Formula; Space group; System; Theory; Calculated gap between filled and empty levels [eV]; Net spin moment of the cell [μB]; Largest spin moment on one atom [μB]
monoclinic AlIn2P3; C2, #5; ruthenium atom occupying an indium lattice site (site 2 of 3), 1 in every 16 substituted; HSE06; 0.681; 1; 0.559